First-principles data

## ZnPdAu6 [I4/mmm, No. 139]
PET-MAD-S 1.6 (machine-learned potential) results
minimum optical phonon frequency ω_min at the Γ point (imaginary modes negative): 51.04 cm-1

## MgGeN2 [R-3m], -1.5% biaxial strain in the (10-10) plane
DFT-r2SCAN results
minimum optical phonon frequency ω_min at the Γ point (imaginary modes negative): 217.7 cm-1
average lattice thermal conductivity at 300 K: 26.00 W/mK
300 K lattice thermal conductivity (LTC) transverse to the c axis: 28.68 W/mK
c-axis κ_lat at 300 K: 20.61 W/mK
Tr(κ_L)/3 at 300 K with zero isotopic mass variance: 27.83 W/mK

## HgCdZn2Te4 [P-4m2, No. 115]
DFT-PBEsol results
minimum optical phonon frequency ω_min at the Γ point (imaginary modes negative): 26.67 cm-1
average lattice thermal conductivity at 300 K: 2.508 W/mK
300 K lattice thermal conductivity (LTC) transverse to the c axis: 2.874 W/mK
Tr(κ_L)/3 at 300 K with zero isotopic mass variance: 2.536 W/mK

## Mg5CdZn4Sn2 [I4/mmm, No. 139], +0.8% (001) biaxial strain
DFT-r2SCAN results
minimum optical phonon frequency ω_min at the Γ point (imaginary modes negative): 24.74 cm-1

## Cs2AgAuTe2 [P-6m2, No. 187], uniaxially strained by -0.5% along [0001]
BEEF-vdW results
minimum optical phonon frequency ω_min at the Γ point (imaginary modes negative): 28.37 cm-1

## K2CuCl [Cmcm]
PET-MAD-S 1.6 (machine-learned potential) results
minimum optical phonon frequency ω_min at the Γ point (imaginary modes negative): 43.91 cm-1

## Hf2CrN [P63/mmc, No. 194]
DFT-PBEsol results
remark: not the ground state
minimum optical phonon frequency ω_min at the Γ point (imaginary modes negative): 42.36 cm-1

## AgCu2VSe4 [P-42m, No. 111]
DFT-PBEsol results
minimum optical phonon frequency ω_min at the Γ point (imaginary modes negative): 56.26 cm-1

## Be2Zn2TeSe3 [Pm, No. 6], -2% (100) biaxial strain
DFT-r2SCAN results
minimum optical phonon frequency ω_min at the Γ point (imaginary modes negative): 55.04 cm-1
mean electronic dielectric constant ε_∞: 6.410
mean long-wavelength refractive index: 2.532

## WZr2S3Se3 [P3m1, No. 156]
rVV10 results
minimum optical phonon frequency ω_min at the Γ point (imaginary modes negative): 23.71 cm-1

## In4GaP4As [I-4m2], at 0.5 GPa
DFT-HSE06 results
minimum optical phonon frequency ω_min at the Γ point (imaginary modes negative): 50.73 cm-1

## ScAlN2 [P3m1, No. 156], -1.6% (0001) biaxial strain
DFT-r2SCAN results
minimum optical phonon frequency ω_min at the Γ point (imaginary modes negative): 96.65 cm-1
average lattice thermal conductivity at 300 K: 67.68 W/mK
300 K lattice thermal conductivity (LTC) transverse to the c axis: 83.68 W/mK
c-axis κ_lat at 300 K: 35.69 W/mK
Tr(κ_L)/3 at 300 K with zero isotopic mass variance: 67.72 W/mK